Calculated properties

Task: estimate the PBEsol result for LuSc4N5 (I4/m).
Answer: volume 12 Å³/atom